Simulation summary

a shorted capacitor of polar (Pca21) Hf0.5Zr0.5O2 (111) between Ru(0001) electrodes, 6 cation planes thick, ordered alloy, hcp Ru strained to fit the film, abrupt single-domain model, polarization counted from cubic fluorite, with Al in place of all the outermost cations and 1/2 O removed for each outermost cation at its top interface, polarized toward the top interface, planes counted from the interface that the polarization points away from / r2SCAN+rVV10 (remark: not checked against measurements) / out-of-plane polar cation–anion displacement δ$_z$ in cation plane 1: 0.15 angstrom / out-of-plane polar cation–anion displacement δ$_z$ in cation plane 2: 0.18 angstrom / out-of-plane polar cation–anion displacement δ$_z$ in cation plane 3: 0.17 angstrom / out-of-plane polar cation–anion displacement δ$_z$ in cation plane 4: 0.18 angstrom / out-of-plane polar cation–anion displacement δ$_z$ in cation plane 5: 0.15 angstrom
a single Cu adatom at a B step (with a triangular microfacet) of Al(111) / transition-state theory on PBEsol with r2SCAN+rVV10's prefactor (remark: the same calculation in r2SCAN+rVV10 missed its lab check on barriers; only a scale, as the barrier is under 3 kT) / intralayer hop rate per path on the terrace, 25 °C: 9.2e+11 s⁻¹ / intralayer hop rate per path on the terrace, 100 °C: 1.1e+12 s⁻¹ / intralayer hop rate per path on the terrace, 250 °C: 1.5e+12 s⁻¹ / intralayer hop rate per path on the terrace, 400 °C: 1.7e+12 s⁻¹
wurtzite CdSe (P6$_3$mc), interstitial O / r2SCAN+rVV10 with HSE06 band edges (remark: a lower state may be missing) / most positive stable charge state: 1 e / lowest thermodynamically stable charge state: 0.00 e
splitting of chemisorbed CH$_3$CH$_2$C into adsorbed CH$_3$CHC and a hydrogen adatom on Si-terminated Mo$_3$Si(110) / r2SCAN+rVV10//rev-vdW-DF2 (remark: the same calculation in rev-vdW-DF2 missed its lab check) / barrier height from the adsorbed reactant to the transition state: 0.49 eV
F dopant at the O site of amorphous In-Zn-O with cation ratio In:Zn = 5:1, at an O site originally bonded to In at 2.08 Å, In at 2.13 Å, In at 2.17 Å, In at 2.27 Å, Fermi level at the conduction band minimum, against ½F2 and ½O2 / DD-PBE0 (remark: a learned potential made the glass; not checked against measurements; one site in one model; includes a lasting rearrangement of the glass) / E$_{form}$, charge state +1: -1.25 eV
amorphous HfO2 with 6.7 OH per nm², reaction [I]* + HfCl4 → Cl* + [I]HfCl3 at a full inhibitor layer of iodoethane (bound by EtI → C2H5* + I*; 1.7 per nm²), 1.19 nm² cell, gas at 10 Pa / transition-state theory on ωB97M-V//r2SCAN+rVV10 (remark: not checked against measurements; no saddle was found; one patch of a glass that a learned potential made; the adsorbed product is only the whole precursor, with a bridging ligand; the products lie above the transition state; with estimated vibrations) / log10 of the net rate per site in s⁻¹ at 150 °C, for this reaction in the absence of competing ones: -20.1 / log10 of the net rate per site in s⁻¹ at 250 °C, for this reaction in the absence of competing ones: -12.7 / log10 of the net rate per site in s⁻¹ at 350 °C, for this reaction in the absence of competing ones: -7.6
acid hydrolysis of the B-O bond in B(OH)$_2$-OSi(OH)$_3$ (a borosilicate glass cluster model) with H$_3$O⁺ in aqueous solution, no further explicit waters, etchant at 1 mol/L, associative path / r2SCAN-D4/SMD//B3LYP-D4 (remark: this method missed its lab check; with so few waters the separated reactants lie too high, so the etchant seems too reactive) / Gibbs free energy of the reactant complex relative to the separated reactants at 25 °C: -15.9 kJ/mol / activation free energy from the separated reactants to the first transition state (B–O bond formation) at 25 °C: 67.6 kJ/mol / free energy ΔG of the reaction intermediate referenced to infinitely separated reactants (adduct, 25 °C): 50.6 kJ/mol / Gibbs energy ΔG of the post-reactive complex relative to the reactants at infinite separation (25 °C): 10.0 kJ/mol
2-atom W nanocluster on ML h-BN, lowest form found, unreacted with the surface / HSE06+D3(BJ)//r2SCAN+rVV10 (remark: the same calculation in r2SCAN+rVV10 missed its lab check; the flat form isn't level) / E$_b$ = [n E$_{adatom}$/slab − E$_{cluster}$/slab − (n − 1) E$_{slab}$]/n: 1.74 eV / energy cost of splitting off one atom as an isolated adatom: 3.47 eV / cluster binding energy per atom with respect to atoms in vacuum (> 0 if bound): 2.18 eV